DFT results

Formula & System & Theory & Remark & Result \\
\hline
gas-phase dissociative electron attachment e⁻ + TaCl5(SMe2) → TaCl4(SMe2) + Cl⁻ & - & B2GP-PLYP-D3(BJ)//ωB97X-D3(BJ) & not checked against measurements & minimum energy thermochemically required for the reaction at 0 K 0.23 eV \\
amorphous 3:1:2 indium-gallium-zinc oxide & O atom (bonded to 1 In and 2 Ga; 3.11 Å from the defect) at an O vacancy holding one H (charge +1; as H on metal; the missing O was bonded to 1 In, 1 Ga and 2 Zn; nearest metals Zn at 2.0 Å, Zn at 2.0 Å, In at 2.5 Å, Ga at 2.9 Å and Ga at 3.2 Å) & DFT-r2SCAN & such values missed their lab check; a learned potential made the glass & ¹⁷O quadrupolar coupling constant C_Q 5.32 MHz; electric-field-gradient (EFG) asymmetry η 0.65 \\
transition state in the aqueous cleavage of the Ta-O bond of TaO(OH)2-OTaO(OH)2 (a cluster model of Ta2O5) by acid hydrolysis with H3O⁺ & 6 further explicit waters, etchant at 1 mol/L, hydrolysis; at this point: Ta-O breaks & B3LYP-D4/C-PCM & - & Ta(central)–O(leaving) bond length 3.509 Å; magnitude of the imaginary wavenumber 52 cm⁻¹ \\
the gas-phase ion-pair formation e⁻ + B(OiPr)2 → B(OiPr)⁺ + OiPr⁻ + e⁻ & - & r2SCAN-D4//ωB97X-D3(BJ) & not checked against measurements & minimum energy thermochemically required for the reaction at 0 K 10.41 eV \\
amorphous In-Zn oxide (In:Zn = 5:1) & In atom (bonded to 5 O at 1.99 to 2.32 Å), defect-free, quenched sample 1 & DFT-r2SCAN & such values missed their lab check, which had only other elements; a learned potential made the glass; the sign means little, as η is near 1 & ¹¹⁵In quadrupole coupling C_Q (eQV_zz/h) 135 MHz; electric-field-gradient (EFG) asymmetry η 0.96 \\
amorphous In-Ga-Zn oxide (In:Ga:Zn = 4:2:3) & O atom (bonded to 2 In, 1 Ga and 1 Zn at 1.91 to 2.26 Å), defect-free, quenched sample 1 & r2SCAN with semicore states & such values missed their lab check; a learned potential made the glass & ¹⁷O quadrupolar coupling constant C_Q 2.91 MHz \\
gas-phase reaction Rh(EtCp)(cod) + NH3 → Rh(NH2)(cod) + EtCpH & cod: 1,5-cyclooctadiene & ωB97M(2)//PBE0-D3(BJ) & not checked against measurements; the saddle lies below the separated products; the barrier from the reactants' complex may be much higher & ΔH^‡ at 298 K for one step, referenced to isolated reactants 164.0 kJ mol⁻¹ \\
the gas-phase dissociative ionization e⁻ + SiI(OMe)2 → Si(OMe)2⁺ + I + 2 e⁻ & - & ωB97M-V//ωB97X-D3(BJ) & not checked against measurements & minimum energy thermochemically required for the reaction at 0 K 9.70 eV \\
aqueous conversion of [Ge(C3H3O4)(OH)3] (tetrahedral, singlet, ligand bound by 1 carboxyl O, protonated at carboxyl O) to [Ge(C3H2O4)(OH)2(H2O)] (trigonal bipyramidal, singlet, ligand bound by 2 carboxyl O) & balanced by liquid water; ligand, in any protonation state: malonate & PBE0-D3(BJ)/SMD//B3LYP-D4 with no outer waters & not checked against measurements & standard Gibbs free energy change at 25 °C 12.3 kJ mol⁻¹ \\
CHOH* → CH* + OH* on the Mo/N-terminated β-Mo2N(001) surface & - & rev-vdW-DF2 & not checked against measurements; the program warned about an electronic state & reaction energy relative to isolated adsorbed species, without coadsorbate interactions -1.72 eV \\
the gas-phase reaction MoO2Cl2(PMe3) → MoO2Cl2 + PMe3 & - & a collision-limit estimate on PBE0-D3(BJ) & not checked against measurements & log10 k∞ (s⁻¹), upper bound, 200 °C 6.7; log10 k∞ (s⁻¹), upper bound, 300 °C 8.8; log10 k∞ (s⁻¹), upper bound, 400 °C 10.2 \\
Ga0.75Sc0.25N (wurtzite), O content 12.5% of anion sites, compensating cation vacancies 4.17% of cation sites & relaxed lattice parameters and positions (zero stress), one Ga34Sc12N42O6 SQS, no configurational averaging & DFT-PBEsol & not checked against measurements & a-axis lattice constant 3.283 Å; cell length c 5.171 Å \\